Calculated properties

According to GGA-PBEsol, beryllium on a lattice site (Be_Nb) in Nb (Im-3m) (remark: this method missed its lab check) has a trace of the relaxation volume tensor of -7.1 Å³.